- NaCl (sodium chloride), +2.25% biaxial strain in the (110) plane: DFT-PBEsol hole eff. mass (directional harmonic avg.) 1.319 mₑ, E_strain 3.277 meV per atom, mean in-plane stress (negative in compression) 1.031 GPa
- LiH3N3C3Se3Cl (R3m), at 2 GPa: HSE06+D3 calculated VBM–CBM gap 1.77 eV
- rhombohedral Al5N2PAs2 (R3m): PET-MAD-S 1.6 (machine-learned potential) formation energy from the elements -0.64 eV per atom
- rhombohedral Sc3GaSe3S3 (R3): MACE-MPA-0 (machine-learned potential) bulk modulus K 67 GPa